compound; space group; system; theory; remark; formation enthalpy [eV]
Ag3TiF7; R3m, No. 160; F_i^{0}, 33-atom cell, from the pure elements; HSE; doubtful: it includes the strain energy of another functional's geometry; -0.2